First-principles data

1. amorphous In-Zn oxide (In:Zn = 5:1), In atom (bonded to 6 O and 1 H; to 6 O without the defect; 2.24 Å from the defect) at interstitial H (charge -1; as H on metal; nearest metals In at 1.8 Å, In at 2.2 Å, In at 2.8 Å, In at 3.0 Å and In at 3.3 Å): r2SCAN (remark: not checked against measurements; a learned potential made the glass; the structure isn't a minimum in HSE06; usually not the lowest form at this charge; without the cell's charged background, about 0.2 eV higher per unit of positive charge; with the core hole its sign may differ) initial-state In 1s binding-energy shift (relative to its element's mean in the defect-free film) 0.05 eV, initial-state In 1s binding-energy shift (relative to the same atom without the defect) 0.19 eV
2. amorphous In-Ga-Zn oxide (In:Ga:Zn = 2:3:1), In atom (bonded to 5 O; to 4 O without the defect; 2.58 Å from the defect) at an O vacancy holding two H (charge +2; as one H on metal and a hydroxyl; the missing O was bonded to 1 In and 2 Ga; nearest metals Ga at 1.9 Å, In at 1.9 Å, Ga at 3.1 Å, Ga at 3.2 Å and Ga at 3.6 Å): r2SCAN (remark: not checked against measurements; a learned potential made the glass; includes a lasting rearrangement of the glass; without the cell's charged background, about 0.2 eV higher per unit of positive charge; with the core hole its sign may differ) initial-state In 1s binding-energy shift (relative to its element's mean in the defect-free film) 0.06 eV, initial-state In 1s binding-energy shift (relative to the same atom without the defect) -0.23 eV
3. amorphous In2O3, In atom (neighbours O at 2.05, 2.06, 2.07 and 2.11 Å; nearest metal In at 3.32 Å; 2.23 Å from the defect) at an O vacancy (charge +2; the missing O was bonded to 3 In; nearest metals In at 2.1 Å, In at 2.2 Å, In at 2.5 Å, In at 3.4 Å and In at 3.8 Å): r2SCAN (remark: not checked against measurements; a learned potential made the glass; without the cell's charged background, about 0.2 eV higher per unit of positive charge; with the core hole its sign may differ) initial-state In 1s binding-energy shift (relative to its element's mean in the defect-free film) 0.68 eV, initial-state In 1s binding-energy shift (relative to the same atom without the defect) 0.84 eV